FeMnB2 [Amm2] by DFT (PBE) -> density of states within about 0.2 eV of the Fermi level 0.542 states/eV per atom, mean Fermi velocity 2.977 10⁵ m/s, spin polarisation near the Fermi level -28.55 %, largest spin moment on one atom 1.801 μB
rhombohedral ordered Na0.5Li0.5NbO3 [R3, No. 146] by WC -> formation energy -2.6 eV per atom
Ba3Zr2TiO9 [P4/mmm] by SevenNet-0 (machine-learned potential) -> formation energy -3.2 eV per atom
delta′-dititanium nitride, +1.5% biaxial strain in the (001) plane by DFT (PBEsol) -> lattice constant a 4.168 Å, lattice constant c 8.695 Å, density 4.827 g/cm³, mean distance to the nearest neighbour 2.019 Å, shortest distance from N to its first shell of neighbours 2.019 Å, longest distance from N to its first shell of neighbours 2.090 Å [measured: unstrained Ti2N (P42/mnm): density 4.91 g/cm³ (X-ray density); unstrained Ti2N (δ, I41/amd): a = 4.149, c = 8.786 Å]
tetragonal ordered PdGe0.5Si0.5 [P4/mmm, No. 123] by AM05 -> formation energy -0.4 eV per atom
monoclinic CaMn2O4 [C2/c, No. 15] by HSEsol -> theoretical smallest direct gap 3.764 eV, largest spin moment on one atom 3.721 μB [measured: CaMn2O4 (orthorhombic, Pbcm): ordered moment 3.6 μB (for Mn, 4.2 K)]
hexagonal CrFeB4 [P-6m2, No. 187] by PET-OMat-S (machine-learned potential) -> shear modulus (Hill average) 196.7 GPa, Young's modulus (Hill average) 472.1 GPa, elastic constant C11 428.8 GPa, elastic constant C12 171.5 GPa, elastic constant C13 104.5 GPa, elastic constant C33 790.1 GPa
tetragonal TaGe [I4_1md, No. 109] by DFT (PBE) -> volume 18 Å³ per atom
cubic trimanganese silicide [Pm-3m, No. 221] by DFT-LDA -> net magnetic moment 1.1 μB per atom
Ge4NF4Cl [Cm] by rVV10 (remark: doubtful) -> hole mass (harmonic mean over directions) 1.524 m_e
orthorhombic Ta5WC6 [Cmmm, No. 65] by DFT (PBE) -> formation energy -0.5 eV per atom
bcc Fe [Im-3m] by SCAN -> net magnetic moment 2.5 μB per atom [measured: saturation moment per atom 2.2 μB (bulk)]